First-principles data

compound	case	functional	q<sub>B</sub>(reacting Mo, TS) from Bader charge analysis [e]	q<sub>B</sub>(reacting Si, TS) from Bader charge analysis [e]	q<sub>B</sub>(reacting C, TS) from Bader charge analysis [e]
bare Mo(110)	reaction C3H9Si* → CH3* + C2H6Si* at a full inhibitor layer of (diethylamino)trimethylsilane (bound by SiMe3(NEt2) → C4H10N* + SiC3H9*; 1.3 per nm²), 1.54 nm² cell	r2SCAN+rVV10	0.19	1.43	-0.49